| compound | symmetry | system | theory | result |
|---|---|---|---|---|
| W4Mo3 | R3m | - | EAM (force field) | softest optical mode frequency at q = 0 (negative if unstable) 137.6 cm^-1 |
| PbGe4 | Imm2 | - | DFT (PBEsol) | cell volume per atom 26.0 Å³/atom |
| Hf3Si | - | (100) film, about 11 Å thick, with Mn for the outermost Hf | r2SCAN meta-GGA | computed band gap Eg 0.00 eV |
| LaY4Al5 | P4/mmm | - | DFT (PBEsol) | DOS near EF (about ±0.2 eV) 0.362 states/eV per atom; G_VRH 38.02 GPa; E_VRH 95.39 GPa; elastic stiffness constant C11 86.42 GPa; elastic stiffness constant C12 52.65 GPa; elastic stiffness constant C13 54.84 GPa |